Computed values

XeF2/Si(111):CH3, with each top-layer Si bonded to a single CH3, coverage 0.87 per nm², intact; r2SCAN+rVV10 (remark: the gap nearly closes, so it's sensitive to the cell and method; at best metastable, as a reacted form is lower in r2SCAN+rVV10); energy cost of deforming the surface to its adsorbed geometry: 0.00 eV; adsorbate contribution to the deformation energy: 0.00 eV; adsorbate-slab interaction energy, excluding deformation energies: -0.23 eV; change in nonlocal dispersion energy on adsorption: -0.15 eV; ΔE_ZPE on adsorption: 0.01 eV; highest normal-mode wavenumber of the adsorbate in the harmonic approximation: 538 1/cm
CF4 adsorbed on GaN(0001) with NH2 on 3/4 of the top Ga atoms and NH3 on the remaining 1/4, coverage 0.95 per nm², intact; r2SCAN+rVV10 (remark: the slab has an unscreened polarization field); energy cost of deforming the surface to its adsorbed geometry: 0.00 eV; adsorbate contribution to the deformation energy: 0.00 eV; adsorbate-slab interaction energy, excluding deformation energies: -0.22 eV; change in nonlocal dispersion energy on adsorption: -0.14 eV; ΔE_ZPE on adsorption: 0.01 eV; highest normal-mode wavenumber of the adsorbate in the harmonic approximation: 1232 1/cm
acetylacetone (enol) adsorbed on AlN(10-10), with one F on each top Al and one H on each top N, coverage 1.08 per nm², intact; r2SCAN+rVV10; energy cost of deforming the surface to its adsorbed geometry: 0.07 eV; adsorbate contribution to the deformation energy: 0.03 eV; adsorbate-slab interaction energy, excluding deformation energies: -0.91 eV; change in nonlocal dispersion energy on adsorption: -0.35 eV
CF2 adsorbed on the amorphous Ta2O5 surface carrying 4.7 OH per square nanometre, coverage 0.79 per nm², intact; r2SCAN+rVV10 (remark: one small patch, and a learned potential made the glass; the surface is metastable, as it has a lower form; at best metastable, as a reacted form is lower in r2SCAN+rVV10; a bond of the surface opens); energy cost of deforming the surface to its adsorbed geometry: 2.82 eV; adsorbate contribution to the deformation energy: 0.22 eV; adsorbate-slab interaction energy, excluding deformation energies: -4.46 eV; change in nonlocal dispersion energy on adsorption: -0.20 eV; ΔE_ZPE on adsorption: 0.12 eV; highest normal-mode wavenumber of the adsorbate in the harmonic approximation: 1140 1/cm